DFT results

According to r²SCAN, orthorhombic LiNb2O5 (space group No. 63) has a minimum niobium–oxygen bond distance d_min of 1.84 Å and a minimum lithium–oxygen bond distance d_min of 1.94 Å.
At the r²SCAN level, tetragonal Sr3Ge2O7 (space group No. 139) shows a minimum germanium–oxygen bond distance d_min of 1.89 Å and a minimum strontium–oxygen bond distance d_min of 2.50 Å.
According to r2SCAN+U, Sc3TiO6 (space group P-1) has a minimum titanium–oxygen bond distance d_min of 1.99 Å and a minimum scandium–oxygen bond distance d_min of 2.04 Å.
At the r²SCAN level, BIBO (BiBO) shows a minimum boron–oxygen bond distance d_min of 1.34 Å and a minimum bismuth–oxygen bond distance d_min of 2.11 Å.